{"formula": "stannite Cu2HgSiTe4", "sg": "I-42m", "case": "Ga substituting for Cu, 1 in 8", "xc": "LDA", "calculated energy of the lowest unoccupied state relative to the highest occupied state [eV]": 0.000}
{"formula": "cubic ErCu2In(110) slab", "sg": "Fm-3m", "case": "4.6 Å thick film", "xc": "PBEsol", "WF [eV]": 3.13}
{"formula": "Cd5S3SeTe", "sg": "Imm2", "case": "(010) surface, 4.3 Å film", "xc": "HISS", "ionization potential [eV]": 5.99}
{"formula": "orthorhombic Mg5Sb(100) slab", "sg": "Cmmm", "case": "11.1 Å thick film", "xc": "PBEsol", "density of states within about 0.2 eV of the Fermi energy [states/eV per atom]": 0.425}
{"formula": "rhombohedral Ti2Ru4PtAl3", "sg": "R3m", "xc": "vdW-DF2", "density of states within about 0.2 eV of the Fermi energy [states/eV per atom]": 0.368}
{"formula": "CrB-type yttrium monosilicide", "case": "point defect In_Si, 1 out of 16", "xc": "r2SCAN", "substitutional energy [eV]": 0.89}
{"formula": "HfTiO4", "sg": "Pnc2", "case": "neutral Hf-on-Ti antisite, 24-atom cell, from the pure elements", "xc": "MS1", "remark": "doubtful: it includes the strain energy of another functional's geometry", "ΔE_f [eV]": -1.24}
{"formula": "fergusonite lutetium niobate", "case": "point defect Re_Lu, 1 out of 4", "xc": "r²SCAN+D3(BJ)-ATM", "net spin magnetisation per cell [Bohr magnetons]": 2}
{"formula": "Li4ZnN2", "sg": "R-3m", "case": "(11-20) surface, 7.2 Å film", "xc": "HSEsol", "calculated minimum direct band gap [eV]": 2.286}
{"formula": "Au3Al2", "sg": "R-3m", "case": "neutral Au interstitial, 35-atom cell", "xc": "r2SCAN", "density of states within about 0.4 eV of the Fermi energy [states/eV per atom]": 0.297}
{"formula": "FePt2", "sg": "I4/mmm", "case": "(001) surface, 17.0 Å film", "xc": "HSE12s", "calculated bandgap [eV]": 0.00}
{"formula": "1T-zirconium ditelluride", "sg": "P-3m1", "case": "point defect Ir_Zr, 1 out of 9", "xc": "PBEsol", "density of states within about 0.4 eV of the Fermi energy [states/eV per atom]": 0.307}
{"formula": "tetragonal CaIrSn3(100) slab", "sg": "I4mm", "case": "9.5 Å thick film", "xc": "r2SCAN", "γ_surf [J m⁻²]": 0.66}
{"formula": "triclinic Au5GaSn4", "sg": "P1", "xc": "optB88-vdW", "density of states within about 0.4 eV of the Fermi energy [states/eV per atom]": 0.402}
{"formula": "tetragonal V4W3Mn(110) slab", "sg": "P4/mmm", "case": "6.4 Å thick film", "xc": "PBEsol", "γ_surf [J m⁻²]": 3.31}
{"formula": "hexagonal Ti2PtCuAl2", "sg": "P-6m2", "xc": "PET-OMAD-S (machine-learned potential)", "stiffness matrix element C44 [GPa]": 40.05, "Poisson's ratio (Hill)": 0.338, "polycrystalline longitudinal sound velocity [km s⁻¹]": 5.297, "polycrystalline transverse sound velocity [km s⁻¹]": 2.622, "Θ_D (elastic) [K]": 357.8}